Calculated properties

[rVV10] UFe₄Al (#216) (remark: doubtful): V/N = 14 Å^3/atom
[PBEsol] FeRh₃Al₂ (#123): C13 = 171.8 GPa, C33 = 312.8 GPa, C44 = 128.0 GPa, largest on-site spin moment = 3.111 Bohr magnetons, MAE (positive for easy axis) = -0.004 meV atom⁻¹, uniaxial magnetocrystalline anisotropy constant Ku (positive for easy axis) = -0.045 MJ/m³
[BEEF-vdW] Ru₅Al₆ (#71): formation energy = -0.6 eV per atom
[r2SCAN+D3(BJ)] CN₂OSe₂ (#19): median ħω of optical transitions = 5.582 eV